Simulation summary

compound  case  theory  remark  Bader charge on F in the ground state [e]  Bader charge on F in the core-hole state, including the charge of the hole [e]  Bader electrons gained by the adsorbate upon core-hole creation (overestimates the charge transfer)
pristine rutile TiO<sub>2</sub>(110)  F atom (in F4Mo; bonded to Mo, and to Ti of the surface) of reacted MoF6 (split into F4MoO (with O from the slab, on O and Ti) and 2 × F (on Ti)), surface coverage 0.87 nm⁻²  r2SCAN on r2SCAN+rVV10 geometries  other products may be lower  -0.69  0.00  0.28